crystal & symmetry & system & functional & remark & frequency of resonant phonon scattering [THz] \\
\hline
3C-SiC & - & Ru-for-Si substitution, neutral & HSE06 (partly with r²SCAN force constants) + T-matrix & not checked against measurements; from a small supercell, whose images affect the defect strongly & 4.5 \\
wurtzite AlN & P63mc & As on N's site, charge +1, 1 unpaired electron & r²SCAN + T-matrix & not checked against measurements; the defect's scattering is probably a little low; a weak resonance can come from the cell's size; leaves out scattering by the defect's spin or reorientation & 3.4 \\